Calculated properties

Formula; Space group; Case; Theory; Result
tetragonal Rh₂Pd₂SbAs; P4mm; +2% uniaxial strain along [110], other dimensions held; HSE06; average DOS within approximately ±0.2 eV of the Fermi level 0.125 states/eV per atom
orthorhombic Fe₄Co₄PtNi; Amm2; at 10 GPa; r2SCAN; "average DOS within approximately ±0.2 eV of the Fermi level 0.691 states/eV per atom; spin polarisation of the electronic states near the Fermi level -67.43 %; highest spin magnetic moment among all atomic sites 2.914 μ_B"
InZrN2; P4/mmm; on the lattice of YZrN2; rMS-RPBEl; "average DOS within approximately ±0.2 eV of the Fermi level 0.292 states/eV per atom; average vF 7.837 10⁵ m/s"
tetragonal UCoGa₅; P4/mmm; +1% uniaxial strain along [001]; r²SCAN+SOC; "average DOS within approximately ±0.2 eV of the Fermi level 0.682 states/eV per atom; energy relative to the unstrained structure 0.935 meV per atom; longitudinal stress in uniaxial tension (+) or compression (−) 1.746 GPa"
hexagonal Ag₂Si₃; P6₃/mmc; on the lattice of Ag2Ge3; GAM; average DOS within approximately ±0.2 eV of the Fermi level 0.381 states/eV per atom
Sc4RuPd2Zn; R-3m; -; r2SCAN; "average DOS within approximately ±0.2 eV of the Fermi level 0.522 states/eV per atom; Voigt–Reuss–Hill shear modulus 47.13 GPa; E_Hill 124.4 GPa; second-order elastic constant C11 177.8 GPa; second-order elastic constant C12 89.30 GPa; second-order elastic constant C13 79.92 GPa"
monoclinic Ca₂ZnSn₂; C2/m; -; rVV10; average DOS within approximately ±0.2 eV of the Fermi level 0.306 states/eV per atom
AlSb; R-3m; -; TPSS; "average DOS within approximately ±0.2 eV of the Fermi level 0.530 states/eV per atom; average vF 13.42 10⁵ m/s"